r²SCAN+rVV10 on rev-vdW-DF2 geometries run on bare Al(111), ordered monolayer of the thiol C12H26S (R-SH → RS* + ½ H2, R = dodecyl), 3.63 molecules per nm², 1 per cell (remark: not checked against measurements; a thicker slab binds a little more weakly) finished: average reaction energy per adsorbate (uncoated surface and gas as reference, negative = favourable) = -2.11 eV
ωB97X-D3(BJ) run on the transition state of the gas-phase reaction Hf(MeCp)2(CH3)2 + cyclo[NHSiH2NHSiH2] → Hf(NHSiH2NHSiH2CH3)(MeCp)2(CH3), singlet path; second reactant: a molecular model of a silazane ring of two Si; surface modeled: silicon nitride finished: distance between the Hf and C atoms of the bond being broken = 2.56 Å, MBO(Hf–C) for the breaking bond = 0.67, distance between the Si and N atoms of the bond being broken = 1.81 Å, MBO(Si–N) for the breaking bond = 0.83, interatomic distance R(Hf-N) of the incipient bond = 2.35 Å, Mayer bond order of the forming Hf-N bond = 0.43
r²SCAN+rVV10 run on Zn6 cluster adsorbed on clean NiAl(110), before reaction with the surface (remark: this method missed its lab check; a larger cell may hold a lower, longer shape) finished: E(heaped or upright) − E(flat-lying) = -0.13 eV
r2SCAN run on a-InGaO (In:Ga = 2:1), O atom (bonded to 2 In and 1 Ga; 3.90 Å from the defect) at an O vacancy holding one H (charge +1; as H on metal; the missing O was bonded to 2 In and 1 Ga; nearest metals Ga at 2.0 Å, In at 2.1 Å, In at 2.2 Å, In at 3.4 Å and In at 3.6 Å) (remark: such values missed their lab check; a learned potential made the glass; includes a lasting rearrangement of the glass) finished: C_Q(¹⁷O) = 3.66 MHz, η_Q = 0.80
PBEsol on HSE06 geometries run on polar orthorhombic HfO2 (Pca21, #29), N–Sc defect pair (NO–ScHf), charge +3, spin 1/2, on the O site with 3 Hf at a mean 2.10 Å, about C1 symmetry, nucleus: Sc with 6 O at 1.96 to 2.27 Å and 1 N at 2.29 Å, part of the defect, 2.29 Å from the atom with the most spin (remark: transition-metal guests' couplings missed their lab check; the electron may be partly the host's own) finished: scandium-45 isotropic hyperfine constant = -12.5 MHz, (A_∥ − a_iso)/2 for the ⁴⁵Sc nucleus = 3.71 MHz
rev-vdW-DF2//r²SCAN+rVV10 run on clean GaSb(110), etch step (*Cl)(*SbCl)GaCl2 → the surface without it + GaCl3(g) (GaCl3 leaving; once the site has reacted with 3 Cl2), 1.58 nm^2 surface supercell (remark: not checked against measurements; other bonds change too) finished: reaction energy to the separated products = 0.29 eV, energy change on desorption of the gaseous product = 1.40 eV
binary-encounter-Bethe (BEB) theory on G0W0 levels//ωB97X-D3(BJ) run on gaseous BH2, name: boron dihydride (remark: not checked against measurements) finished: electron-impact total ionization cross section (TICS) at 10 eV = 0.0981 Å², electron-impact total ionization cross section (TICS) at 12 eV = 0.313 Å², electron-impact total ionization cross section (TICS) at 15 eV = 0.656 Å², electron-impact total ionization cross section (TICS) at 20 eV = 1.39 Å², electron-impact total ionization cross section (TICS) at 30 eV = 2.42 Å², electron-impact total ionization cross section (TICS) at 50 eV = 3.05 Å²
HSE06 run on monoclinic ZrO2 (P21/c), Au on Zr's site, charge 0, spin 1/2, about C1 symmetry, nucleus: Zr with 7 O at 2.08 to 2.18 Å, 2.08 Å from the atom with the most spin (remark: this charge is never the stable one; the isotropic part lacks core polarization) finished: ⁹¹Zr dipolar hyperfine term T (A∥ = a_iso + 2T) = -0.48 MHz
LAK on r²SCAN geometries run on a-InZnO (In:Zn = 1:2), O atom (bonded to 2 In and 2 Zn; 3.71 Å from the defect) at an O vacancy (charge +2; the missing O was bonded to 2 In and 2 Zn; nearest metals Zn at 1.7 Å, In at 2.2 Å, In at 2.3 Å, Zn at 2.9 Å and Zn at 3.2 Å) (remark: such values missed their lab check; a learned potential made the glass) finished: C_Q(¹⁷O) = 1.56 MHz
HSE06 ΔSCF on r²SCAN+rVV10 geometries run on α-cristobalite SiO2(101) surface with 4.9 single silanol groups per nm², Ir atom (in a molecule with no bond to the surface; bonded to 9 C) of intact adsorbed (1,5-cyclooctadiene)(ethylcyclopentadienyl)iridium, surface coverage 0.61 nm⁻² (remark: its lab check passed, but had no case like this; its calibration, in a metal, may not carry over; less sure for a transition metal in a compound) finished: Ir 4f7/2 BE (vs. E_vac of the adsorbate-free surface, one-point calibration to experiment) = 66.45 eV
r²SCAN on HSE06 geometries run on C (Fd-3m, #227), Sn–vacancy defect pair (SnC–VC), charge 0, spin 1, about D3d symmetry, nucleus: C with 4 C at 1.54 to 1.55 Å, 2.41 Å from the atom with the most spin, mean of 6 alike (remark: in a test radical the isotropic part was over 25% off the all-electron value) finished: A_iso(¹³C) = 7.21 MHz, axial component b of the carbon-13 hyperfine tensor (A∥ = a + 2b) = 1.31 MHz
B3LYP-D4/C-PCM run on oxidation of the Si–H bond in the silicon cluster model SiH2(SiH3)–H by peracetic acid in water, one-step oxidation, [etchant] = 1 M, 3 extra explicit H2O (remark: this method missed its lab check) finished: G(top) − G(bottom) at 25 °C for the two points that set the ωB97M-V barrier = 127.6 kJ mol⁻¹